{"formula": "Rh₁₀SnPb", "sg": "C2/m", "xc": "WC", "remark": "doubtful: it includes the strain energy of another functional's geometry", "energy relative to the composition-weighted average of Rh₅Sn and Rh₅Pb in their Cmmm forms [meV per atom]": 2.138}